First-principles data

At the r2SCANh level, triclinic Sn24Ge7O37(CO3) (space group No. 1) (no spin) shows a formation energy per atom of -1.42 eV/atom.
According to r2SCAN meta-GGA, a (301)-oriented surface of tetragonal Fe2RhB2 (space group No. 127) has a WF of 4.54 eV.
At the r2SCAN+U level, Sr3MnTiO7 (space group Cmcm) shows a shear modulus of 95 GPa and an E-modulus of 236 GPa.
According to r2SCAN meta-GGA, triclinic SrSi7P10 (space group No. 1) has a V/N of 20.3 Å^3/atom.
According to r2SCAN meta-GGA, a (100)-oriented surface of monoclinic CaSeO3 (space group No. 14) has a surface formation energy of 0.26 J m⁻².
According to r2SCAN meta-GGA, Mg2HgZnTe4 (space group I-42m) has a net magnetic moment μ of 0.00 Bohr magnetons per atom.
According to r2SCAN meta-GGA, orthorhombic Sc3PN (space group No. 63) has a mass per unit volume of 3.79 g/cc, an E_hull (compound itself excluded from the hull) of 49 meV/atom, a cohesive energy (E_coh) of 5.60 eV/atom and a D(EF) of 0.60 per eV per atom.
According to r2SCAN meta-GGA, monoclinic Cu2HgSiTeS3 (space group No. 8) has a V/N of 21.3 Å^3/atom.
At the r2SCAN meta-GGA level, monoclinic ZrTa2C3 (space group No. 12) shows a bulk modulus of 302 GPa.
At the r2SCAN+rVV10 level, Tl2MnCl4 (space group P21/m) shows a formation energy per atom of -1.39 eV/atom.
At the r2SCAN meta-GGA level, a (010)-oriented surface of monoclinic Ba8In6O17 (space group No. 12) shows a surface formation energy of 0.53 J m⁻².
According to r2SCAN+rVV10, a (110)-oriented surface of cubic MgRh2Ge (space group No. 225) has a surface formation energy of 1.54 J m⁻².
According to r2SCAN meta-GGA, a (110)-oriented surface of tetragonal LiBa16Ag7Sc8O32 (space group No. 139) (remark: may be polar) has a surface formation energy of 1.34 J m⁻².
According to r2SCAN+rVV10, a neutral tellurium vacancy in trigonal ordered Mg0.8Cd0.2Te (space group No. 156) (Te-rich) has a defect formation energy of 3.03 eV.
According to r2SCAN meta-GGA, a (001)-oriented surface of orthorhombic Pd3Sb (space group No. 51) has a surface formation energy of 1.04 J m⁻².
According to r2SCAN+rVV10, rhombohedral Lu2GeTe (space group No. 166) has a shear modulus of 48 GPa and an E-modulus of 118 GPa.